1. aluminum orthophosphate in #216, on the lattice of AlVO4: B1WC calculated band gap 6.0 eV [measured: unstrained AlPO4 (phase not stated): optical gap 8.1 eV]
2. HgZn3SeTe3 in #38: MACE-MPA-0 (machine-learned potential) bulk modulus B 43 GPa